First-principles data

Task: estimate the PBE0@PBE result for tetragonal ordered MgSn$_{0.5}$Si$_{0.5}$N$_2$ in I$\bar{4}$ (+3% biaxial strain in the (001) plane).
Answer: calculated band-gap energy 3.89 eV

Task: estimate the DFT (PBEsol) result for Y2Sc2InN5 in R3m.
Answer: calculated band-gap energy 0.56 eV

Task: estimate the HSE06@PBE result for Ga5AlP2As4 in R3.
Answer: calculated band-gap energy 1.61 eV

Task: estimate the hybrid DFT (HSE06) result for trigonal PtMoSe$_3$Te in P3m1.
Answer: calculated band-gap energy 0.00 eV

Q: What does PBE+D3(BJ) give for P4O3S3 in C2?
A: The calculated band-gap energy is 2.04 eV.

Task: estimate the DFT (PBEsol) result for ScBi2FeO6 in R3.
Answer: calculated band-gap energy 0.83 eV

Task: estimate the GLLB-SC result for tetragonal Ba$_2$SnTiO$_6$ (barium tin titanium oxide) in P4/mmm (+1.5% biaxial strain in the (001) plane).
Answer: calculated band-gap energy 3.89 eV

Task: estimate the hybrid DFT (HSE06) result for monoclinic ordered Si$_{0.5}$Ge$_{2.5}$N$_4$ in Cc (-1.6% biaxial strain in the (001) plane).
Answer: calculated band-gap energy 4.55 eV

Task: estimate the DFT (PBEsol) result for YNiC2 in Amm2 (-2% biaxial strain in the (001) plane).
Answer: calculated band-gap energy 0.00 eV

Task: estimate the DFT (r2SCAN) result for cubic perovskite cesium lead tribromide (+3% uniaxial strain along [110]).
Answer: calculated band-gap energy 1.82 eV

Q: What does DFT (r2SCAN) give for orthorhombic WGeSi in Ibam (+2.4% uniaxial strain along [010])?
A: The calculated band-gap energy is 0.00 eV.

Q: What does DFT (PBE) give for HfO2 in Pca21?
A: The calculated band-gap energy is 4.43 eV.
In experiments on HfO2 (phase not stated), the band gap is 6.0 eV (gate oxide).